Simulation summary

Q: What does r2SCAN+rVV10 on r2SCAN geometries give for the recoil ejection of Hf from the surface of rearranged form of bare monoclinic HfO2(001), then modified (O replaced by S: 8.5 per nm²) (kick along the outward normal to the Hf atom, which has 2 Hf-O and 4 Hf-S bonds to the surface and lies 1.38 Å below the highest atom, 1.06 nm² cell at 0 K) (remark: not checked against measurements)?
A: The energy cost of removing a neutral hafnium atom with all atomic positions fixed is 18.34 eV.